{"compound": "SnGe11", "space_group": "No. 21", "system": "neutral Ge vacancy defect (VGe) (site 2 of 5), cell size N_atoms = 24", "method": "DFT-PBEsol", "N(E) within ~0.4 eV of E_F [states/eV per atom]": 0.257}
{"compound": "GaAl3N3Sb", "space_group": "No. 156", "system": "2D sheet, 2 layers thick", "method": "DFT-r2SCAN", "remark": "doubtful: the differences between the cells may be largely numerical noise or rounding", "WF [eV]": 4.67}
{"compound": "ZrPdIn2", "space_group": "No. 123", "system": "(110) face, slab thickness = 9.1 Å", "method": "DFT-HSE06", "N(E) within ~0.2 eV of E_F [states/eV per atom]": 0.472}
{"compound": "ruthenium(IV) oxide", "space_group": "No. 205", "system": "substitutional Y on the Ru site (YRu), sublattice concentration 1/8", "method": "DFT-HSE06", "N(E) within ~0.4 eV of E_F [states/eV per atom]": 0.282}
{"compound": "NaCd4P3", "space_group": "No. 166", "system": "(11-20) face, slab thickness = 6.5 Å", "method": "PBEsol+D3(BJ)", "remark": "doubtful: it includes the strain energy of another functional's geometry", "γ_surf [J/m²]": 0.99}
{"compound": "CdAlSbSe", "space_group": "No. 160", "system": "(11-20) face, slab thickness = 15.2 Å", "method": "DFT-PBEsol", "ionization potential (IP) [eV]": 5.12}
{"compound": "orthorhombic gersdorffite (nickel sulfarsenide)", "system": "(010) face, slab thickness = 11.2 Å", "method": "DFT-HSE06", "N(E) within ~0.2 eV of E_F [states/eV per atom]": 0.397}
{"compound": "Ca2CdO3", "space_group": "No. 164", "system": "(10-10) face, slab thickness = 5.9 Å", "method": "DFT (LDA)", "ionization potential (IP) [eV]": 4.90}
{"compound": "HCoOCl", "space_group": "No. 186", "system": "(11-20) face, slab thickness = 8.2 Å", "method": "GAM", "maximum site-projected spin moment [μ_B]": 2.602}
{"compound": "Ti6CN2", "space_group": "No. 136", "method": "DFT-PBEsol", "volume [Å³/atom]": 12.3}
{"compound": "RaN2", "space_group": "No. 15", "system": "(010) face, slab thickness = 4.5 Å", "method": "DFT-HSE06", "calculated VBM–CBM gap [eV]": 0.00}
{"compound": "BaGa2Se4", "space_group": "Cccm", "system": "I substituting for Se (site 1 of 2), 1 in 16", "method": "MACE-MPA-0 (machine-learned potential)", "substitutional energy [eV]": 0.89}
{"compound": "FrTl2In", "space_group": "No. 11", "method": "DFT-HSE06", "N(E) within ~0.4 eV of E_F [states/eV per atom]": 0.423}
{"compound": "ordered Ta0.75Nb0.25Co2", "space_group": "No. 44", "method": "DFT-r2SCAN", "remark": "doubtful", "volume [Å³/atom]": 12.9}
{"compound": "Au2Al", "space_group": "Pnma", "system": "(001) surface, 4.4 Å film", "method": "MS-B86bl", "remark": "doubtful", "N(E) within ~0.2 eV of E_F [states/eV per atom]": 0.510}
{"compound": "Cu2PdCo4Pt", "space_group": "P4/mmm", "method": "DFT-HSE06", "net magnetization [μB/atom]": 1.11}
{"compound": "Ag5Al4", "space_group": "I4/mmm", "system": "(110) surface, 12.3 Å film", "method": "vdW-DF3-opt1", "remark": "doubtful", "N(E) within ~0.2 eV of E_F [states/eV per atom]": 0.317}
{"compound": "CoPtNi2Al4", "space_group": "No. 99", "system": "(110) face, slab thickness = 6.1 Å", "method": "DFT-PBEsol", "net magnetization [μB/atom]": 0.05}
{"compound": "MgFeAlO4", "space_group": "No. 74", "system": "substitutional N on the O site (NO) (next to 2 Al, 1 Fe and 1 Mg), sublattice concentration 1/16", "method": "DFT-HSE06", "calculated largest spacing between adjacent energy levels near the Fermi level [eV]": 2.228, "calculated HOMO-LUMO gap [eV]": 2.228, "M_tot per cell [μ_B]": 1, "maximum site-projected spin moment [μ_B]": 4.167}
{"compound": "FeMoO4Cl", "space_group": "No. 129", "system": "2D sheet, 2 layers thick", "method": "HSE03", "remark": "not the ground state", "electron affinity [eV]": 6.43}
{"compound": "ordered Cu2ZnSnSe1.5S0.5Te2", "space_group": "No. 8", "method": "DFT-PBEsol", "E_mix (ref. Cu2ZnSnSe2Te2 and Cu2ZnSnS2Te2, both Fmm2) [meV/atom]": -0.052}
{"compound": "Cs2LiPO4", "space_group": "Cmc21", "system": "neutral H interstitial, 32-atom cell, from the pure elements", "method": "DFT-HSE06", "remark": "doubtful: it includes the strain energy of another functional's geometry", "formation energy E_f [eV]": 3.40}
{"compound": "BeZn4Se3Te2", "space_group": "Imm2", "system": "(100) surface, 8.1 Å film", "method": "DFT-HSE06", "electron affinity [eV]": 3.23}
{"compound": "MgZnSe2", "space_group": "Pmn21", "system": "(100) surface, 8.2 Å film", "method": "r²SCAN+D3(BJ)", "remark": "doubtful: it includes the strain energy of another functional's geometry", "γ_surf [J/m²]": 0.59}